crystal, symmetry, system, method, remark, formation energy per atom [eV per atom]
Al2RuGa3, R-3m, -, PBEsol, -, -0.06
VPd3, Pm-3m, -, r²SCAN, not the ground state, -0.27
CsYIn2I6, R3, -, PBEsol, -, -1.21
Tl₃SbSe₃, "R3m, no. 160", -, LDA, doubtful: it includes the strain energy of another functional's geometry, -0.26
AgHg₂InSe₄, "I-42m, no. 121", -, SCAN+rVV10, -, -0.31
Hf₂ZnNi₃Al₂, "P-4m2, no. 115", -, r²SCAN, -, -0.54
BaMo₂O₄, "Imma, no. 74", -, HSE06, -, -1.93
ScPtCo₄, "F-43m, no. 216", -, r²SCAN+rVV10, -, -0.33
Sr₂La₂Ag₂SeS₅, "Cm, no. 8", -, PBEsol+D3(BJ), doubtful: it includes the strain energy of another functional's geometry, -1.77
Ca2GaSbO6, C2/m, -, SevenNet-0+D3(BJ) (machine-learned potential), -, -2.39
In2SeI4, I4/mmm, -, PBEsol, -, -0.38
Cs₂MoOBr₅, "I4mm, no. 107", -, LDA, doubtful: it includes the strain energy of another functional's geometry, -1.63
SrPbS₂, "P4/mmm, no. 123", -, LDA, -, -1.49
SrCaLa4In2N2, I4/mmm, -, HSE06, -, -0.88
La₂AgIn₃, "P3m1, no. 156", -, PBEsol+SOC, doubtful: it includes the strain energy of another functional's geometry, -0.53
BaSrAsBr, "R3m, no. 160", -, HSE06, -, -1.76
Li₂TiF₆, "P-31m, no. 162", -, PBEsol, -, -3.26
In2AlGaB2P6, P1, -, LDA, doubtful: it includes the strain energy of another functional's geometry, -0.22
Al2C, P63/mmc, -, r²SCAN+D3(BJ), -, -0.10
Ta2V3Mn, R-3m, -, HSE06, -, -0.02
ZrSn₂Se₆, "C2/m, no. 12", -, HSE06+D3(BJ), doubtful: it includes the strain energy of another functional's geometry, -0.76
BaMgTe₂, "R3m, no. 160", -, LDA, doubtful: it includes the strain energy of another functional's geometry, -1.22
LaCu₃Si, "P4mm, no. 99", -, LDA, doubtful: it includes the strain energy of another functional's geometry, -0.32
Y₂Se₃, "C2/c, no. 15", -, vdW-DF3-opt1, -, -1.93
BeHgZnSe₃, "Imm2, no. 44", -, PBEsol+D3, -, -0.50
Li₂TlAsI₆, "R-3, no. 148", -, optB88-vdW, -, -1.03
LiScNiGe, "F-43m, no. 216", -, rVV10, -, -0.58
BAl₃N₃P, "Amm2, no. 38", -, r²SCAN+rVV10, -, -1.13
ScAlB₄, "P6/mmm, no. 191", 1 + 1 superlattice, PBEsol, -, -0.49
Se2O, C2, -, r²SCAN+D3(BJ), doubtful: it relaxed to a cell whose proportions differ from the given one's by over 8%, -0.12
HgP2, Pna21, -, PET-OMat-S (machine-learned potential), -, 0.05
TaPt, "Amm2, no. 38", -, OFR2, -, -0.52